DFT results

We ran r2SCAN on the (P_Te + V_Te) complex in zinc-blende CdTe (F4̄3m) (Cs geometry, charge q = +1) and found that its average P–Cd bond length (4 bonds of the defect P, 64-site supercell, single k-point) is 2.500 angstrom and its net spin magnetic moment is 0 Bohr magnetons.